Simulation summary

Task: estimate the r2SCAN+rVV10 result for Ba2 Cs1 F1 O6 Pu2 (space group Cmcm).
Answer: shear modulus 40 GPa and Young's modulus 105 GPa

Q: What does DFT (r2SCAN) give for Sb1 V2 (space group I4/mmm)?
A: The volume is 19.3 Å³/atom.